Calculated properties

| crystal | case | functional | remark | energy of the transition state relative to the gas-phase reactant [eV] |
|---|---|---|---|---|
| the reaction Mo((CH3)3CN)2Cl2* → Mo((CH3)3CN)2Cl* + Cl* on Mo(110) precovered with 2.3 (CH3)3CN per nm² | 1.75 nm² cell | r2SCAN+rVV10//rev-vdW-DF2 | the same calculation in rev-vdW-DF2 missed its lab check on clean surfaces' barriers; the saddle has no imaginary mode on a rigid slab | -3.91 |
| the reaction Ru(dmpd)2* → Ru(CH3C(CH)CHC(CH2)CH3)(dmpd)* + H* on Ru(10-15) precovered with 11.8 H per nm² | 1.69 nm² cell, dmpd: 2,4-dimethylpentadienyl | rev-vdW-DF2 | this method missed its lab check on clean surfaces' barriers | -2.32 |